DFT results

Task: estimate the r2SCAN+rVV10//rev-vdW-DF2 result for CH2CHCH2O on CO/Rh(111) at a precoverage of 5.7 CO/nm² (1.57 nm² cell) (remark: the same calculation in rev-vdW-DF2 missed its lab check on clean surfaces; the slab's lower magnetic state isn't used).
Answer: E_form (ref. CH4(g), H2O(g), H2(g)) 2.48 eV

Q: What does RPBE//rev-vdW-DF2 give for NH2 adsorbed on Al/Sc-terminated Al3Sc(111) (remark: the same calculation in rev-vdW-DF2 missed its lab check)?
A: The formation energy referenced to gas-phase NH3 and H2 is -0.57 eV.

Q: What does HSE06 (relaxed in HSE06) give for an interstitially incorporated N2 molecule in amorphous InGaZnO4 prepared by melt quenching at 3 K/ps (at a site beside a void where it rests at charge 0 as an N2 molecule, with N bonded to Zn at 2.18 Å, and N bonded to In at 2.42 Å, Fermi level at the conduction band minimum, against N2 gas) (remark: a learned potential made the glass; not checked against measurements; without dispersion; one site in one model)?
A: The E_form, charge state 0 is 1.56 eV.

Q: What does r2SCAN+rVV10//rev-vdW-DF2 give for Mo(CO)(NO)* on Mo(321) (remark: the same calculation in rev-vdW-DF2 missed its lab check; some starts fell apart, so it may be short-lived)?
A: The formation energy referenced to solid Mo and gas-phase CH4, H2O, NH3 and H2 is 1.25 eV.

Task: estimate the DD-PBE0 result for interstitial F in amorphous In-Ga-Zn oxide (In:Ga:Zn = 5:1:3) (at a site where it rests at charge -1 as a fluoride ion, with F bonded to Ga at 1.99 Å, In at 2.21 Å, Fermi level at the conduction band minimum, against ½F2) (remark: a learned potential made the glass; not checked against measurements; one site in one model).
Answer: E_form, charge state -1 -3.14 eV

Q: What does r2SCAN+rVV10//rev-vdW-DF2 give for CH3NC adsorbed on Ru/Si-terminated CsCl-type RuSi(110) (remark: the same calculation in rev-vdW-DF2 missed its lab check)?
A: The E_form (ref. CH4(g), NH3(g), H2(g)) is 2.93 eV.

Q: What does RPBE//rev-vdW-DF2 give for cyclo[CCHCHCHCH] adsorbed on Si-terminated CoSi2(111) precovered with 2.0 Co(Cp) per nm² (1.49 nm² cell) (remark: the same calculation in rev-vdW-DF2 missed its lab check on clean surfaces)?
A: The formation energy referenced to gas-phase CH4 and H2 is 7.55 eV.

Q: What does rev-vdW-DF2 give for cyclo[C(CH2CH3)(O)CHCHCHCHCH]* on Ru(0001) (remark: this method missed its lab check)?
A: The E_form (ref. CH4(g), H2O(g), H2(g)) is 5.63 eV.

Q: What does DD-PBE0 give for a-InGaZnO (In:Ga:Zn = 1:2:1) with one O atom replaced by F (at an O site originally bonded to Ga at 1.88 Å, Ga at 1.93 Å, Ga at 1.98 Å, Fermi level at the conduction band minimum, against ½F2 and ½O2) (remark: a learned potential made the glass; not checked against measurements; one site in one model)?
A: The E_form, charge state +1 is -0.40 eV.

Task: estimate the optB88-vdW//rev-vdW-DF2 result for CHCHCHCHC adsorbed on Si-terminated ZrSi2(021) (axes c < a < b) (remark: the same calculation in rev-vdW-DF2 missed its lab check).
Answer: formation energy referenced to gas-phase CH4 and H2 5.32 eV

Task: estimate the optB88-vdW//rev-vdW-DF2 result for RuH(PF3)2 adsorbate on RuAl(100), Al-terminated (remark: the same calculation in rev-vdW-DF2 missed its lab check).
Answer: E_f (vs. Ru(s), HF(g), PH3(g), H2(g)) -6.39 eV

Q: What does r2SCAN+rVV10//rev-vdW-DF2 give for SiClN(C(CH3)(NCH3))(CH3) adsorbed on Sc/Si-terminated ScSi(010) (axes c < a < b) (remark: the same calculation in rev-vdW-DF2 missed its lab check; the program warned about an electronic state; some starts fell apart, so it may be short-lived)?
A: The formation energy with respect to gaseous CH4, NH3, SiH4, HCl and H2 is 1.65 eV.